Calculated properties

Q: What does DFT (r2SCAN) give for the (11-21) facet of Sc₃O (scandium oxide) (space group P6₃/mcm) (terminated by O over Sc)?
A: The electron work function is 3.43 eV.

Task: estimate the DFT (r2SCAN) result for Bᵢ diffusion in InP (indium phosphide) (space group F-43m) (zinc-blende, q=+3) (remark: The lowest form's or the saddle's largest moves, in the smaller cell and then in HSE06, add up to over 0.8 Å, so HSE06's value is less sure).
Answer: E_m (3D) 1.16 eV

Task: estimate the DFT (r2SCAN) result for the (103) surface of LaNiRuSi2 (space group I-4m2) (ending in Ru over Si).
Answer: electron work function 3.73 eV

Task: estimate the DFT (r2SCAN) result for the (011) facet of intermetallic W₃Mo (space group P2/m) (terminated by W over W and W and, on the other side, terminated by Mo over W).
Answer: mean surface excess energy per unit area 3.65 J m-2 and isotropic part of the mean tensile surface stress 3.3 N/m

Q: What does hybrid DFT (HSE06) give for a configurationally random alloy of MoS₁.₂₆₇Te₀.₇₃₃ (space group P6₃/mmc)?
A: The K-valley conduction band energy relative to the VBM is 1.47 eV.

Task: estimate the hybrid DFT (HSE06) result for Ca_Y-Va_Y in C-type Y₂O₃ (remark: Ca_Y–v_Y(-4) may not be converged).
Answer: ε(−3/−4) − E_v 2.24 eV and E_c − ε(−3/−4) 3.41 eV

Q: What does r2SCAN with HSE06 band edges give for Li_Sr in SrZn₂O₃ (strontium zinc oxide) (space group Immm) (remark: further charges may be stable)?
A: The ε(0/−1) − E_v is 0.13 eV and the E_c − ε(0/−1) is 2.85 eV.

Q: What does DFT (r2SCAN) give for the (001) surface of Fe2AlB2 (space group Cmmm) (ending in half a plane of AlB2 over 2 Fe)?
A: The directionally averaged tensile surface stress is 2.4 N/m.